Calculated properties

r2SCAN+rVV10 predicts that BeTe in F-43m (face: (1 0 0)) has a weighted surface energy of the Wulff shape of 0.59 J m-2, a relative area of the most exposed facet family in the Wulff construction of 100 %, an equilibrium crystal shape (ECS) flatness of 1, a Wulff shape elongation of 1, a particle sphericity from the Wulff construction of 0.90 and an E$_f$ of a 5 nm nanoparticle of -0.352 eV/atom. r2SCAN+U predicts that CsRbV2F6 in P63/mmc has a weighted surface energy of the Wulff shape of 0.39 J m-2, a relative area of the most exposed facet family in the Wulff construction of 53 %, an equilibrium crystal shape (ECS) flatness of 1, a Wulff shape elongation of 2.51, a particle sphericity from the Wulff construction of 0.84 and an E$_f$ of a 5 nm nanoparticle of -2.961 eV/atom. r2SCAN+rVV10 predicts that Cs$_2$KIn$_4$B$_4$N$_4$ in P$\bar{6}$m2 has a weighted surface energy of the Wulff shape of 0.25 J m-2, a relative area of the most exposed facet family in the Wulff construction of 83 %, an equilibrium crystal shape (ECS) flatness of 9, a Wulff shape elongation of 1 and a particle sphericity from the Wulff construction of 0.47. r2SCAN+rVV10 predicts that La in P4$_1$32 has a weighted surface energy of the Wulff shape of 0.85 J m-2, a relative area of the most exposed facet family in the Wulff construction of 56 %, an equilibrium crystal shape (ECS) flatness of 1, a Wulff shape elongation of 1 and an E$_f$ of a 5 nm nanoparticle of 0.312 eV/atom. r2SCAN gives BaCu$_2$O$_4$ in P4/mnc a weighted surface energy of the Wulff shape of 0.53 J m-2, a relative area of the most exposed facet family in the Wulff construction of 84 %, an equilibrium crystal shape (ECS) flatness of 1, a Wulff shape elongation of 3.23 and an E$_f$ of a 5 nm nanoparticle of -1.304 eV/atom. r2SCAN gives 2H delafossite CuInO$_2$ a weighted surface energy of the Wulff shape of 1.04 J m-2, a relative area of the most exposed facet family in the Wulff construction of 57 %, an equilibrium crystal shape (ECS) flatness of 1, a Wulff shape elongation of 1.83, a particle sphericity from the Wulff construction of 0.90 and an E$_f$ of a 5 nm nanoparticle of -1.210 eV/atom. r2SCAN+rVV10 predicts that Zr$_6$TaIn$_3$C$_6$Bi$_2$ in P$\bar{3}$m1 (face: (0 1 7)) has a weighted surface energy of the Wulff shape of 0.55 J m-2, a relative area of the most exposed facet family in the Wulff construction of 71 %, an equilibrium crystal shape (ECS) flatness of 5.36, a Wulff shape elongation of 1, a particle sphericity from the Wulff construction of 0.57 and an E$_f$ of a 5 nm nanoparticle of -0.599 eV/atom. r2SCAN predicts that Mn$_3$FeRh$_4$PdHg$_3$ in Pmm2 has a weighted surface energy of the Wulff shape of 0.74 J m-2, a relative area of the most exposed facet family in the Wulff construction of 65 %, an equilibrium crystal shape (ECS) flatness of 3.67, a Wulff shape elongation of 1, a particle sphericity from the Wulff construction of 0.70 and an E$_f$ of a 5 nm nanoparticle of -0.138 eV/atom.